Simulation summary

Calculations on the B interstitial (B(i)) in carbon (Fd-3m) (neutral, 1 unpaired electron) with r2SCAN yield a radial distance R of the 2 nearest C atoms from B of 1.57 Å, a k_stretch(B–C) for the 2 nearest C atoms of 16.8 eV/Å², a distance between B and its 3rd closest C neighbor of 1.59 Å, a B–C bond-stretching force constant k (3rd closest C atom) of 14.0 eV/Å², a separation between boron and its 4th closest neighboring carbon atom of 1.65 Å and a B–C stretching force constant for the 4th nearest C atom of 8.0 eV/Å².